Calculated properties

RPBE-D3//r²SCAN+rVV10 run on EtCOOH adsorbed on α-cristobalite SiO2(101) with 2.4 OSiMe3 and 2.4 OH per nm², molecular adsorbate, areal density 0.61 nm⁻² (remark: not checked against measurements; distant slab atoms move, so it may depend on the cell's size; one of several forms of this termination; at best metastable, as a reacted form is lower in r2SCAN+rVV10) finished: adsorption energy (negative if bound) = -0.69 eV